Computed values

| Formula | Space group | Method | Result |
|---|---|---|---|
| PbSnO3 | R-3 | r²SCAN+rVV10 | net magnetic moment μ 0.00 μB per atom |
| MgTiRh6B | F-43m | DFT-r2SCAN | modulus of elasticity in shear 106 GPa; Young's modulus 276 GPa |
| Ni₂Mn₅O₁₂ | No. 148 | DFT-PBE | formation energy from the elements -1.47 eV per atom |
| Ba₃Nb₂O₈ | No. 12 | DFT-r2SCAN | theoretical minimum vertical gap between the valence and conduction bands 2.87 eV |